Computed values

Crystal  Space group  Case  Theory  Compression modulus [GPa]  measured
tetragonal Ca-Mg-Cd-Al compound Ca₆MgCd₃Al₂  I4mm  -  DFT (PBEsol)  36  -
rhombohedral Sr-Rh-Ga compound Sr₂RhGa  R3m  -  DFT (PBEsol)  27  -
alpha-quartz silicon dioxide  P3₂21  under an applied pressure of 4.5 GPa  PET-OMAD-S (machine-learned potential)  54  SiO2 (quartz, P3121) at ambient pressure: bulk modulus = 37 GPa (298 K)
tetragonal Mg-Au-Zn compound MgAu₂Zn  P4/mmm  -  DFT (PBEsol)  114  -
tetragonal Ca-La-Ru-Sn compound CaLaRu₂Sn₂  P4mm  -  MACE-MPA-0 (machine-learned potential)  59  -
Ti4PdAg  Cmmm  -  MACE-MPA-0 (machine-learned potential)  133  -
tetragonal GeSi₄C₅  I4̄m2  -  GFN1-xTB (tight binding)  197  -
monoclinic Al₆SbAsTe₄  C2/m  -  PET-MAD-S 1.6 (machine-learned potential)  65  -
Ba3In2Zn  P4/mmm  -  DFT (PBEsol)  25  -
orthorhombic CsRb₂KH₄ (cesium rubidium potassium hydride)  Cmmm  -  DFT (PBEsol)  12  -
monoclinic bismuth niobate  Cm  -  DFT (PBEsol)  81  -
RbLiCu2Br4  I222  -  DFT (PBEsol)  11  -
rhombohedral BaAuGe₂ (barium gold germanide)  R3̄m  -  DFT (PBEsol)  62  -
tetragonal Nb-Au-Al compound NbAuAl₂  P4/mmm  -  MACE-MPA-0 (machine-learned potential)  156  -
rhombohedral LiAg₃TiSe₃S  R3m  -  DFT (PBEsol)  36  -
tetragonal CsNaCdSnS₄  I4̄  -  DFT (PBEsol)  28  -
AgInSn  Ima2  -  PET-OMAD-S (machine-learned potential)  64  -
trigonal Cd₂HgZn₃Se₆ (cadmium mercury zinc selenide)  P3m1  -  Stillinger-Weber (force field)  60  -
HfZrRu2Sn2  P-4m2  -  PET-OMAD-S (machine-learned potential)  130  -
hexagonal Hf-Pd-Zn compound HfPdZn₄  P6/mmm  -  DFT (PBEsol)  134  -
tetragonal Ti-Zn-Al compound Ti₃ZnAl₂  P4/mmm  -  hybrid DFT (HSE06)  118  -
monoclinic Y₂La₂ON₃  Pm  -  DFT (PBEsol)  150  -
SrMgPd2Ga  I-4m2  -  DFT (PBEsol)  73  -
Cu2ThSb2  P-3m1  -  DFT (LDA)  93  -